## single iridium adatom at a close-packed step of Mo(110)
transition-state theory on RPBE with r²SCAN+rVV10's prefactor results
remark: the same calculation in r2SCAN+rVV10 missed its lab check on barriers
step-edge diffusion hop rate per path along the lower side of the step at 25 °C: 170 s⁻¹
step-edge diffusion hop rate per path along the lower side of the step at 100 °C: 18000 s⁻¹
step-edge diffusion hop rate per path along the lower side of the step at 250 °C: 3.6e+06 s⁻¹
step-edge diffusion hop rate per path along the lower side of the step at 400 °C: 6.8e+07 s⁻¹

## single Rh adatom at a B-type step on Rh(111) with 50% Sb in the edge row, at every other site
transition-state theory on RPBE with PBEsol's prefactor results
remark: the same calculation in r2SCAN+rVV10 missed its lab check on barriers; the adatom is metastable, as it's lower once it enters or rearranges the surface; the added element's arrangement is assumed
step-edge diffusion hop rate per path along the lower side of the step at 25 °C: 330 s⁻¹
step-edge diffusion hop rate per path along the lower side of the step at 100 °C: 30000 s⁻¹
step-edge diffusion hop rate per path along the lower side of the step at 250 °C: 5.1e+06 s⁻¹
step-edge diffusion hop rate per path along the lower side of the step at 400 °C: 8.7e+07 s⁻¹